First-principles data

compound	space group	case	theory	remark	total magnetic moment per atom [μ_B/atom]
(110)-oriented cubic MnPtCuAl surface	F-43m	thickness t = 8.5 Å	vdW-DF-cx	-	0.98
monoclinic V2Sn2S3Se5	Cm	ultrathin sheet, 1-layer	LDA	-	0.00
(001)-oriented monoclinic Ba2CuP2O8 surface	C2/m	thickness t = 13.2 Å	PBEsol	not the ground state	0.08
(100)-oriented tetragonal Co3Ag2Cu2 surface	I4mm	thickness t = 5.3 Å	r²SCAN	-	0.81
monoclinic Sc2ZrTi3Mn2P4	Cm	-	PBEsol	-	0.24
(100)-oriented tetragonal LaCoAs2 surface	P4/nmm	thickness t = 11.7 Å	PBEsol	-	0.00
cubic TaRhCoZn	F-43m	-	LDA	-	0.00
(100)-oriented tetragonal Sr2Ag2NiO2Se2 surface	I4/mmm	thickness t = 7.9 Å	PBEsol	-	0.03
tetragonal Fe2PtAl3	P4/mmm	-	PBEsol	-	0.06
orthorhombic Ti3Ir2CoGa2Al	Amm2	-	PBEsol	-	0.02
triclinic Ba6FeCoC8	P-1	-	HSE06	-	0.10
MnFe2PtCo2	P2/m	-	LDA	-	2.17
La2PtPd	-	(11-20)-oriented film, film thickness ~8 Å, {110}-oriented with respect to the parent cubic axes, Gd in place of the outermost La	HSE06	-	1.86
monoclinic VTaO4	P2_1/c	-	r2SCAN+D3(BJ)	-	0.33
(110)-oriented tetragonal Zr5Fe4Rh surface	P4/mmm	thickness t = 6.7 Å	PBEsol	-	0.24
cubic MnRuRhSi	F-43m	-	r²SCAN	-	1.01